Calculated properties

formula & space group & theory & absorption of a small sphere in water (400 to 700 nm) [μm²/μm³] & absorption of a small sphere in water (700 to 1350 nm) [μm²/μm³] \\
\hline
rhombohedral Hf1 Rh4 Sc3 & R3̄m & DFT (r2SCAN) & 20 & 7.4 \\
Cr2Al & I4/mmm & DFT (r2SCAN) & 9.5 & 2.9 \\
orthorhombic As1 Co1 Rh1 & Pnma & DFT (r2SCAN) & 13 & 5.0 \\
CaPd4In3 & P4/mmm & DFT (r2SCAN) & 27 & 7.0 \\
trigonal As2 Eu1 O6 & P3̄1m & DFT (r2SCAN) & 0.61 & 6.2 \\
rhombohedral C3 Sn2 Ti5 & R3̄m & DFT (r2SCAN) & 13 & 6.1 \\
SrIrAs & P213 & DFT (r2SCAN) & 16 & 6.7 \\
Y2NiAg & P4/mmm & DFT (r2SCAN) & 28 & 8.8 \\
orthorhombic Ba1 Bi1 Sn1 & Cmcm & r²SCAN+rVV10 & 14 & 3.8 \\
AlTa4S8 & P63/mmc & DFT (r2SCAN) & 5.4 & 2.2 \\
orthorhombic La1 Zn4 & Cmcm & DFT (r2SCAN) & 21 & 5.1 \\
rhombohedral Al7 Au3 Lu1 & R3̄c & DFT (r2SCAN) & 9.4 & 3.3 \\
hexagonal Pt1 Sn1 Tb1 & P6̄2m & DFT (r2SCAN) & 12 & 3.0 \\
cubic Ag4 Mg1 Sr1 & F4̄3m & DFT (r2SCAN) & 34 & 3.9 \\
orthorhombic Bi1 Cs2 Te3 & Cmcm & r²SCAN+rVV10 & 14 & 5.2 \\
orthorhombic Au1 Ga4 Pt1 Sr2 & Amm2 & DFT (r2SCAN) & 21 & 5.8 \\
Sc6Ru7Ga16 & Fm-3m & DFT (r2SCAN) & 20 & 5.5 \\
tetragonal Mg14 Sc1 Zn1 & P4/mmm & DFT (r2SCAN) & 8.2 & 1.7 \\
orthorhombic As1 Ni5 & Cmmm & DFT (r2SCAN) & 16 & 3.7 \\
NbRhP & Pnma & DFT (r2SCAN) & 10 & 4.0 \\
cubic Fe1 Ir1 Ru1 Si1 & F4̄3m & DFT (r2SCAN) & 7.9 & 4.0 \\
orthorhombic Co2 Ir1 Ni3 & Cmmm & DFT (r2SCAN) & 11 & 3.3 \\
tetragonal Ir2 Mg1 Sc3 & P4/mmm & DFT (r2SCAN) & 20 & 5.1 \\
tetragonal Bi2 In1 Mg1 & P4/mmm & r²SCAN+rVV10 & 9.7 & 3.3 \\
cubic Mg1 Pt1 Y1 Zn1 & F4̄3m & DFT (r2SCAN) & 29 & 3.9 \\
Sc3Ru2RhGa3 & P-62m & DFT (r2SCAN) & 14 & 6.0 \\
cubic Al1 Li1 Pd1 Sc1 & F4̄3m & DFT (r2SCAN) & 14 & 8.2 \\
tetragonal Au6 Cu1 Zn2 & P4₂/mnm & DFT (r2SCAN) & 28 & 1.2 \\
hexagonal Mg15 Sb1 & P6̄m2 & DFT (r2SCAN) & 6.4 & 1.5 \\
tetragonal Ru1 Zn4 & I4/m & DFT (r2SCAN) & 13 & 3.6 \\
rhombohedral Br4 F1 Pu2 & R3̄m & r²SCAN+U & 2.9 & 0.49 \\
SrAuAs2 & Cmcm & DFT (r2SCAN) & 21 & 7.4 \\